Simulation summary

Formula & Space group & Case & Functional & Result \\
\hline
monoclinic IrSi₂Ti₂ & C2/m & (010) surface plane, 5.8 Å thick layer & HSE06 & calculated bandgap energy 0.00 eV \\
SbSeCl & R-3m & sheet, 2 layers & LDA & ionization potential 6.01 eV \\